With transition-state theory on optB88-vdW//r2SCAN+rVV10 (no better than guessing on published processes), we obtain for the initial uptake of HfCl4 after the inhibitor (dimethylamino)trimethylsilane (100 Pa; a full layer wherever it stays) on pristine TiC(100) against an amorphous SiO$_2$ surface carrying 4.1 OH groups per nm² (precursor at 10 Pa) (remark: r2SCAN+rVV10 missed its lab check on sticking probabilities; first steps on ideal surfaces, not a film's selectivity; one patch of a glass that a learned potential made; the slab has a lower form; this approach missed its lab check on selectivity; uptake on SiO2 may be too high; uptake on TiC(100) may be too high) a decimal log of the ratio of uptake rates on TiC(100) and on SiO$_2$ at 150 °C of 12.7 and a decimal log of the ratio of uptake rates on TiC(100) and on SiO$_2$ at 250 °C of 11.2.